* Si, substitutional In atom paired with interstitial H, charge 0, C1 but nearly Cs symmetry, atom: the defect's H, with 1 Si and 1 In as neighbours: r2SCAN Si-H-In angle 149 °